First-principles data

Crystal & Symmetry & System & Functional & Result \\
\hline
TiMoCSi & R3m & +1.2% shear strain between [11-20] and [1-100] & r²SCAN & mean distance to the closest neighbouring atom 2.240 Å; minimum first-shell coordination distance d$_{min}$ of Ti 2.096 Å; distance from titanium to the furthest atom in its first coordination sphere 2.101 Å \\
monoclinic ordered Mg$_{0.375}$Zn$_{0.625}$O & Pm & +2% [001] uniaxial strain, lateral dimensions fixed & r²SCAN & mean distance to the closest neighbouring atom 1.981 Å; minimum first-shell coordination distance d$_{min}$ of O 1.967 Å; distance from oxygen to the furthest atom in its first coordination sphere 2.004 Å \\
trigonal BaGa$_2$H$_2$ & P$\bar{3}$m1 & +3% [0001] uniaxial strain, lateral dimensions fixed & r²SCAN & mean distance to the closest neighbouring atom 1.886 Å; minimum first-shell coordination distance d$_{min}$ of Ba 2.701 Å; distance from barium to the furthest atom in its first coordination sphere 2.701 Å \\
hexagonal ordered Cd$_{0.5}$Zn$_{0.5}$Se & P6$_3$mc & +3% (0001) biaxial strain, out-of-plane dimension fixed & GGA-PBEsol & mean distance to the closest neighbouring atom 2.536 Å; minimum first-shell coordination distance d$_{min}$ of Se 2.470 Å; distance from selenium to the furthest atom in its first coordination sphere 2.664 Å \\
tetragonal BaSrHfZrO$_6$ & P4/nmm & shear strain of +4.5% between the [001] and [110] directions & GGA-PBEsol & mean distance to the closest neighbouring atom 2.219 Å; minimum first-shell coordination distance d$_{min}$ of Zr 2.053 Å; distance from zirconium to the furthest atom in its first coordination sphere 2.111 Å \\
PdPtGe2 & Pmm2 & on the lattice of PdNiGe2 & GGA-PBEsol & mean distance to the closest neighbouring atom 2.514 Å; ⟨d$_{NN}$⟩ (Pt site, 10-fold coordination) 2.663 Å \\
BiSbS3 & - & sheet, +1.6% biaxial strain in its plane & GGA-PBEsol & mean distance to the closest neighbouring atom 2.552 Å; thickness d from the bottommost to the topmost atom 6.509 Å; minimum first-shell coordination distance d$_{min}$ of S 2.475 Å; distance from sulfur to the furthest atom in its first coordination sphere 2.655 Å \\
trigonal SnSeTe & P$\bar{3}$m1 & using the MoSeTe cell parameters & rVV10 & mean distance to the closest neighbouring atom 2.880 Å; ⟨d$_{NN}$⟩ (Sn site, 6-fold coordination) 2.970 Å \\